MgZn$_{3}$O$_{4}$ [Pm$\bar{3}$m], neutral magnesium antisite on the zinc site (MgZn), pure-element reservoirs, 32-atom supercell; PBEsol+D3 (remark: doubtful: it includes the strain energy of another functional's geometry); energy of formation: -2.77 eV